Simulation summary

formula  space group  system  method  remark  substitution energy [eV]
Ga3As2Sb  P3m1  Ge substituting for Sb (site 2 of 2), 1 in 6  PET-MAD-S 1.6 (machine-learned potential)  -  0.44
SnGe3  P3m1  Bi substituting for Ge (next to 1 Ge and 3 Sn), 1 in 27  PET-MAD-S 1.6 (machine-learned potential)  -  0.84
CGe₂Si  P3m1  P dopant on a Si site (PSi), 1 in 9  PW91  doubtful: it includes the strain energy of another functional's geometry  0.15
TaNbSSe3  P3m1  Lu substituting for Ta, 1 in 4  PBE+D3(BJ)  doubtful  -0.52
GePt₄Si₃  Pm  Cu dopant on a Pt site (CuPt) (site 3 of 4), 1 in 16  DFT (PBEsol)  -  1.24
B₂C₂Y  C2/m  O dopant on a B site (OB), 1 in 12  MACE-MPA-0 (machine-learned potential)  -  0.73
AsGaIn₂Sb₂  Pmn2₁  Sn dopant on an As site (SnAs), 1 in 4  DFT (PBEsol)  -  0.97
AlAsGaSb  Cm  Cd dopant on a Ga site (CdGa) (next to 2 As and 2 Sb), 1 in 8  DFT (PBE)  -  0.55